Computed values

gaseous MoCl3(NEtMe)⁻, quartet, anion of: trichloro(ethylmethylamido)molybdenum | r2SCAN-D4//ωB97X-D3(BJ) | change in electronic energy from quartet to doublet: 0.58 eV
gaseous NiClBr⁺, quartet, cation of: bromochloronickel | ωB97M-V//ωB97X-D3(BJ) (remark: the doublet is spin-contaminated, so the true gap may differ much; a ground state's spin is unsure) | change in electronic energy from quartet to doublet: 0.09 eV
gaseous ReF4, name: rhenium tetrafluoride | PBE0-D3(BJ)//ωB97X-D3(BJ) (remark: the doublet is spin-contaminated, so the true gap may differ much) | change in electronic energy from quartet to doublet: 0.34 eV
gaseous FeCl(CO)2, name: dicarbonylchloroiron | ωB97M-V//ωB97X-D3(BJ) (remark: a ground state's spin is unsure) | change in electronic energy from quartet to doublet: 0.40 eV